Computed values

Crystal	Symmetry	Case	Method	Remark	Result
gas-phase reaction Co(CO)2(NO)(SMe2) → Co(CO)(NO)(SMe2) + CO	-	-	a collision-limit estimate on PBE0-D3(BJ)	not checked against measurements; the functionals disagree widely	upper limit of log10 k∞ (k∞ in s⁻¹) at 200 °C 3.5; upper limit of log10 k∞ (k∞ in s⁻¹) at 300 °C 6.1; upper limit of log10 k∞ (k∞ in s⁻¹) at 400 °C 7.8
L12 Al3Lu(111) roughened by a half-monolayer strip of its own atoms between two straight steps	-	step edges separated by terraces of approximately 15.3 Å, cell area in the surface plane 180 Å²	PBEsol + Boltzmann transport	the same calculation in r2SCAN missed its lab check on pure metals	1 − p, with p the Fuchs specularity parameter (0 for specular reflection) 0.645; resistivity increase due to surface scattering times film thickness, per surface, for thick films, averaged over the direction of current flow 13.67 μΩ cm nm; thick-film resistivity increase times thickness per surface for current along [10-1], parallel to the steps 11.42 μΩ cm nm; thickness times the resistivity added by one surface of a thick film, for current crossing the steps along [1-21] 15.81 μΩ cm nm
In2O3:Al (Ia-3, [Al] = 9.5×10²⁰ cm⁻³, 3.12% of In sites)	-	neutral dopant in a periodic supercell, site coordinated by 6 O, undoped r2SCAN lattice parameters, site symmetry -3, without SOC	TASK on r2SCAN geometries	not checked against measurements; another form is close in energy, and other methods may prefer it	change in VBM energy due to doping, with the host atom cores as reference 0.024 eV; band-unfolding weight of the VBM state 93 %; VBM weight on Al 0.1 %; dopant-induced CB edge shift (host-core reference) 0.019 eV; fraction of spectral weight preserved at the conduction band edge 100 %; Al contribution to the conduction band minimum 0.6 %
bixbyite In2O3	Ia-3	F_O	DD-RSH-CAM + a hydrogenic model with r2SCAN's band mass	the host's gap may be too wide; this method missed its lab check	trap level E_t − E_v (0/+1) 3.65 eV; trap depth E_c − E_t (0/+1) 0.03 eV